- NaSrCoH6 in F-43m: B3PW91 calculated smallest direct gap 4.583 eV
- MgZn6S6Se in R3m, #160, +2% biaxial strain in the (0001) plane, other dimensions held: DFT (PBEsol) calculated smallest direct gap 1.476 eV
- ordered Mg2Si0.5Ge0.5O4 in F-43m, #216, +1.5% biaxial strain in the (001) plane: DFT (PBEsol) calculated smallest direct gap 3.739 eV
- Ge2Sn3ZnO6 in P4mm, #99, at 0.5 GPa: r2SCAN+rVV10 calculated smallest direct gap 1.325 eV
- C16H11ClO in P1, #1, +0.5% biaxial strain in the (001) plane: r2SCAN+D3(BJ)-ATM calculated smallest direct gap 2.402 eV
- C5FeO5 in C2/c, #15: HSE06+D3 calculated smallest direct gap 4.936 eV
- ordered AlP0.2Sb0.8 in I-4, #82, at 1.5 GPa: optB88-vdW calculated smallest direct gap 1.639 eV
- Al2BNP2 in Cm, #8, on the lattice of Ga2BNP2: MS0 calculated smallest direct gap 1.093 eV